Calculated properties

Ba2Sr2MoRuO8 in Amm2, neutral Ba vacancy (site 1 of 2), 28-atom cell | HSE03 | calculated highest occupied to lowest unoccupied eigenvalue gap: 0.643 eV | cell spin magnetic moment: 2 μ_B | largest atomic spin magnetic moment: 0.627 μ_B
S1 Se1 Sn1 in P3m1, no. 156, 2D form, 2-layer | optB88-vdW | cleavage energy Ecl: 0.36 J/m²
Al1 As1, (110)-oriented film, around 8 Å in thickness | PBE0@PBE | calculated VBM–CBM gap: 2.39 eV
rutile HfO2, (001) slab, 8.0 Å slab | HSE06@PBE | VBM depth below vacuum: 6.39 eV
Cd1 O3 Zn2 in Imm2, no. 44 | PBEsol | calculated highest occupied to lowest unoccupied eigenvalue gap: 0.086 eV
As1 H2 O10 P1 Zn4 in P1, no. 1 | MACE-MPA-0 (machine-learned potential) | polycrystalline shear wave velocity: 2.578 km/s | Debye temperature from elastic constants: 375.4 K
Ga4 In5 La1 Lu2 in Pmm2, no. 25, V(In)^0 defect (site 2 of 5), 24-atom supercell, elemental reference states | PET-MAD-S 1.6 (machine-learned potential) | formation energy E_f: 0.87 eV
TaAsO5 in C2/c | r²SCAN | calculated VBM–CBM gap: 4.10 eV